According to rev-vdW-DF2, WMoTe₄ in P6̄m2, No. 187 (biaxially strained by +0.8% in the (0001) plane) has a length of lattice vector a of 3.578 Å, a unit cell dimension c of 14.05 Å, a mass density of 8.424 g/cc, a mean nearest-neighbour distance of 2.746 Å, a shortest center-to-vertex distance in the Mo coordination polyhedron of 2.744 Å and a d_max from Mo to its first coordination shell of 2.744 Å.
At the rev-vdW-DF2 level, δ2-molybdenum mononitride shows an electronic DOS in a window of about ±0.2 eV centered on the Fermi energy of 0.480 states/eV per atom and an average Fermi velocity of 6.808 10⁵ m/s.